Simulation summary

Task: estimate the ωB97M-V//ωB97X-D3(BJ) result for an intermediate of the gas-phase oxygen transfer Ru(CO)3 + N2O → RuO(CO)3 + N2 (singlet, in which the incoming O or N is bound to a CO's carbon, off the path) (remark: not checked against measurements).
Answer: H − H(separated reactants) at 298 K -360.3 kJ mol⁻¹

Task: estimate the TASK result for complex of one oxygen vacancy and 2 hydrogen atoms near the a-ZrO₂/a-Al₂O₃ interface (d_int = 0.1 Å (in a-Al₂O₃, from interface #1)) (remark: one site in one model; the passivant doesn't stay bonded at the defect; the defect moves or rebonds away from this site; a nearby site is lower; a lower state of another sort isn't counted; its depth differs with its charge; the same calculation in HSE06 missed its lab check).
Answer: +4/+2 CTL referenced to the VBM of amorphous ZrO₂ 3.01 eV

Task: estimate the r2SCAN+rVV10 result for the reaction Al-N + NH3 → Al-NH2 + H-N of one molecule with one Al-N bond in amorphous Al₃O₃N network (at one 1.88 Å bond picked for a low transition state and for a low product, with the attacked Al bonded to 4 O and 1 N, and the leaving N to 4 Al at angles of 89°, 109° and 110° to the bond) (remark: barely checked against measurements; a learned potential made the glass; other bonds change too; probably about 0.2 eV too low, to judge by coupled cluster on molecules; the search is unsure in glasses with a metal; the attacked bond doesn't fully break).
Answer: TS energy (relative to the isolated molecule and bare glass) 1.25 eV

Q: What does r2SCAN + transition-state theory with a kT/h prefactor give for an O-vacancy center near the interface of a nitrided SiO₂ gate dielectric on polar-oriented 4H-SiC (0.4 Å into the amorphous SiO2 from interface 1, the Si face, (0001), of 4H-SiC against nitrided SiO2, total charge 0, reaction: Si-Si + HF → Si-F + H-Si) (remark: one path at one site in one model; may include a change elsewhere in the stack; not checked against measurements)?
A: The common logarithm of the forward rate coefficient in s⁻¹, with zero-point correction, at 125 °C is 2.4, the common logarithm of the forward rate coefficient in s⁻¹, with zero-point correction, at 400 °C is 6.9, the log10 of the reverse-reaction rate per second with zero-point vibrational energy correction, 125 °C is -16.8 and the log10 of the reverse-reaction rate per second with zero-point vibrational energy correction, 400 °C is -4.4.